DFT results

Compound & Space group & System & Method & Remark & Result \\
\hline
ordered Ru2Ge0.5Si0.5 & P4/mmm, tetragonal & - & LDA & - & volume 14.6 Å³ per atom \\
CaPbSe2 (calcium lead selenide) & P4/mmm, tetragonal & - & PET-OMat-S (machine-learned potential) & - & energy of formation -1.28 eV per atom \\
BeGeN2 & I-42d & - & MACE-MPA-0 (machine-learned potential) & without LO-TO splitting & top optical phonon 749 cm⁻¹ \\
AlMgNbO6Sr & F-43m, cubic & - & HLE17 & doubtful & hole mass (harmonic mean over directions) 1.411 m_e \\
MoRuP (molybdenum ruthenium phosphide) & P-62m, hexagonal & - & PBEsol & doubtful & resistivity from phonons at 300 K (in the basal plane) 112.0 μΩ cm; resistivity from phonons at 300 K (along c) 111.8 μΩ cm; electron-phonon coupling constant λ 0.949; electrons' mean free path at 300 K 1.439 nm \\
Dy2CuAu intermetallic & Fm-3m, cubic & +4.5% shear strain between [110] and [001] & WC & - & density of states within about 0.2 eV of the Fermi level 8.224 states/eV per atom; mean Fermi velocity 0.402 10⁵ m/s; spin polarisation near the Fermi level -93.61 %; largest spin moment on one atom 4.700 μB \\
LiReCl6 (lithium rhenium chloride) & C2/m, monoclinic & - & r2SCAN+rVV10 & - & volume 22.8 Å³ per atom \\
S5SeTi3 & Cm, monoclinic & - & r2SCAN+rVV10 & - & volume 19.8 Å³ per atom \\